{"formula": "α-cristobalite SiO2(101) with 4.9 single silanols per nm²", "case": "reaction O-HfCl(OH)2* + H2O → O-Hf(OH)3* + HCl (co-reactant's ligand exchange; following O-H* + HfCl4 → O-HfCl3* + HCl and then O-HfCl3* + H2O → O-HfCl2(OH)* + HCl and then O-HfCl2(OH)* + H2O → O-HfCl(OH)2* + HCl; the grafted Hf is bonded to one O and one OH of the surface), 1.63 nm² cell", "xc": "rev-vdW-DF2//r2SCAN+rVV10", "remark": "not checked against measurements", "adsorption energy before reaction (negative if bound) [eV]": -0.68, "reaction energy ΔE, separated reactants → separated products [eV]": 0.35, "energy of reaction from isolated reactants to adsorbed products, before any product desorbs [eV]": -0.02, "desorption energy of the gas-phase product [eV]": 0.37}
{"formula": "fluorinated (111) facet of bixbyite In2O3 carrying 3.4 F per square nanometre", "case": "ligand transfer F* + SOCl2 → Cl* + SOFCl, which hands Cl to a top In atom (originally bonded to 3 O and 3 F), 1.78 nm² cell", "xc": "rev-vdW-DF2//r2SCAN+rVV10", "remark": "not checked against measurements", "adsorption energy before reaction (negative if bound) [eV]": -0.72, "energy of reaction from the isolated reactants to the adsorbed products, without desorption [eV]": 0.46, "energy of the separated products relative to the separated reactants, in the most stable surface configuration found [eV]": -0.35}
{"formula": "amorphous HfO2 with 6.7 F per nm²", "case": "ligand transfer F* + NbCl5 → Cl* + NbFCl4, which hands Cl to a top Hf atom (originally bonded to 5 F and 1 O), 1.19 nm² cell", "xc": "rev-vdW-DF2//r2SCAN+rVV10", "remark": "not checked against measurements; one patch of a glass that a learned potential made; the surface is metastable, as it has a lower form", "adsorption energy before reaction (negative if bound) [eV]": -1.11, "energy of reaction from the isolated reactants to the adsorbed products, without desorption [eV]": -0.51}
{"formula": "4H-SiC(0001) with all other sites capped by H", "case": "reaction N2(g) → N2* (addition to dangling bonds; one N atom bonds to each site) at two neighbouring top atoms (bare Si and bare Si), 0.98 nm² cell", "xc": "HSE06-D3(BJ)//r2SCAN+rVV10", "remark": "not checked against measurements; its electronic state is in doubt", "adsorption energy before reaction (negative if bound) [eV]": -0.11, "product energy referenced to the separated reactants [eV]": -0.72}
{"formula": "hydrogen-covered Si(001)-(2×1) surface, apart from the reaction site, with one arsenic atom in the nearest equivalent top-layer site that has no bond to the reaction site", "case": "reaction SiHCl3(g) → SiHCl2* + Cl* (dissociative adsorption) at the two atoms of one dimer (bare Si and bare Si), no H on As, 2.36 nm² cell", "xc": "RPBE//r2SCAN+rVV10", "remark": "not checked against measurements", "adsorption energy before reaction (negative if bound) [eV]": 0.12, "product energy referenced to the separated reactants [eV]": -1.59}
{"formula": "β-Si3N4(10-10) with mixed NH2 (4.5 per nm²) and NH (4.5 per nm²) termination", "case": "reaction NH2* + HCOOH → O2CH* + NH3 (surface group's replacement), 1.32 nm² cell", "xc": "HSE06-D3(BJ)//r2SCAN+rVV10", "remark": "not checked against measurements", "adsorption energy before reaction (negative if bound) [eV]": -0.93, "reaction energy ΔE, separated reactants → separated products [eV]": -0.48, "energy of reaction from isolated reactants to adsorbed products, before any product desorbs [eV]": -0.90, "desorption energy of the gas-phase product [eV]": 0.42}
{"formula": "Si(111), with one H on each top Si atom", "case": "etch step (*Si)3SiH + Cl2(g) → (*Si)3SiCl + HCl(g) (Cl2 replacing H), 1.15 nm² cell", "xc": "rev-vdW-DF2//r2SCAN+rVV10", "remark": "not checked against measurements", "adsorption energy before reaction (negative if bound) [eV]": -0.25, "overall reaction energy, separated reactants to separated products [eV]": -2.61, "energy of reaction from the isolated reactants to the adsorbed products, without desorption [eV]": -2.71, "desorption energy of the volatile product [eV]": 0.10}
{"formula": "otherwise uncovered (11-20) surface of GaN", "case": "reaction H2(g) + CH3* → H* + CH4(g) (exchange with a surface group; the molecule's H atom bonds to the surface group's C atom, and the rest of the molecule stays on the surface) at a surface Ga atom, a neighbouring N bears H, 1.14 nm² cell", "xc": "r2SCAN+rVV10", "remark": "not checked against measurements; a state may be no true minimum", "adsorption energy before reaction (negative if bound) [eV]": -0.14}
{"formula": "Si(110) surface with all other surface sites capped by H", "case": "reaction SiH4(g) → SiH3* + H* (dissociative adsorption; SiH3 goes to the Ge atom and H to the Si atom) at two bonded surface atoms (bare Si and bare Ge), 1.25 nm² cell", "xc": "HSE06-D3(BJ)//r2SCAN+rVV10 with a ωB97M-V cluster correction", "remark": "not checked against measurements", "adsorption energy before reaction (negative if bound) [eV]": -0.41, "product energy referenced to the separated reactants [eV]": -2.12}
{"formula": "bare Co(0001)", "case": "reaction H2 → H* + H* (dissociative adsorption), 0.84 nm² cell", "xc": "RPBE//r2SCAN+rVV10", "remark": "not checked against measurements", "adsorption energy before reaction (negative if bound) [eV]": -0.02, "product energy referenced to the separated reactants [eV]": -0.71}
{"formula": "GaAs(110), with one OH on each top Ga and one H on each top As", "case": "etch step *Ga + *OH + HF(g) → *Ga-F + H2O(g) (HF turning OH into H2O), 1.35 nm² cell", "xc": "HSE06-D3(BJ)//r2SCAN+rVV10", "remark": "not checked against measurements; the surface is metastable, as it has a lower form", "adsorption energy before reaction (negative if bound) [eV]": -0.84, "overall reaction energy, separated reactants to separated products [eV]": -0.35, "energy of reaction from the isolated reactants to the adsorbed products, without desorption [eV]": -0.82, "desorption energy of the volatile product [eV]": 0.47}
{"formula": "AlN(10-10) fully covered by NH2 on the top Al sites and H on the top N sites, one per site", "case": "reaction N-H* + SiMe3(NMe2) → N-SiMe3* + HNMe2 (first ligand exchange), 0.93 nm² cell", "xc": "rev-vdW-DF2//r2SCAN+rVV10", "remark": "not checked against measurements", "adsorption energy before reaction (negative if bound) [eV]": -0.50, "reaction energy ΔE, separated reactants → separated products [eV]": -0.14, "energy of reaction from isolated reactants to adsorbed products, before any product desorbs [eV]": -0.50, "desorption energy of the gas-phase product [eV]": 0.36}
{"formula": "Cl-covered Ge(001)-2×1", "case": "reaction P(SiH3)3(g) + Cl* → P(SiH3)2* + SiH3Cl(g) (exchange with a surface group; the two bonds swap partners) at a surface Ge atom, 2.56 nm² cell", "xc": "ωB97M-V//r2SCAN+rVV10 with a CCSD(T) cluster correction", "remark": "not checked against measurements", "adsorption energy before reaction (negative if bound) [eV]": -0.48, "reaction energy ΔE, separated reactants → separated products [eV]": -0.64, "energy of reaction from isolated reactants to adsorbed products, before any product desorbs [eV]": -0.86, "desorption energy of the gas-phase product [eV]": 0.22}
{"formula": "clean wurtzite ZnO(10-10) surface", "case": "ligand transfer O* + COF2 → O-COF* + F*, which hands F to a top Zn atom (originally bonded to 3 O), 1.34 nm² cell", "xc": "ωB97M-V//r2SCAN+rVV10", "remark": "not checked against measurements", "adsorption energy before reaction (negative if bound) [eV]": -1.53, "energy of reaction, separated reactants to product [eV]": -2.46}
{"formula": "non-crystalline HfF4", "case": "ligand transfer F* + AlCl(CH3)2 → Cl* + AlF(CH3)2, which hands Cl to a top Hf atom (originally bonded to 6 F), 1.39 nm² cell", "xc": "HSE06-D3(BJ)//r2SCAN+rVV10", "remark": "not checked against measurements; a ligand has nearly transferred in the adsorbed state; one site of one small amorphous model", "adsorption energy before reaction (negative if bound) [eV]": -1.80}
{"formula": "(110)-oriented ZnF2 surface", "case": "ligand transfer F* + Hhfac → hfac* + HF, which hands hfac to a top Zn atom (originally bonded to 5 F), 1.65 nm² cell", "xc": "r2SCAN+rVV10", "remark": "not checked against measurements", "adsorption energy before reaction (negative if bound) [eV]": -1.46, "energy of the separated products relative to the separated reactants, in the most stable surface configuration found [eV]": -0.64}